Calculated properties

1. hydrogen-terminated silicon (100)-(2×1) with one hydrogen atom at each end of every dimer, band of the antisymmetric C-H stretch of CH3 bonded to N (the lower in wavenumber of 2 such; 5 modes per cell) at the reacting site after the step Si-H* + Hf(NEtMe)4 → Si-Hf(NEtMe)3* + HNEtMe, lateral cell size 1.2 nm²: r2SCAN+rVV10 (remark: the product may have lower forms) harmonic band position averaged over modes with intensities as weights 2995 cm-1, Morse-estimated fundamental ν_01 2860 cm-1, harmonic frequency ω of the deuterated analog (D for H) 2217 cm-1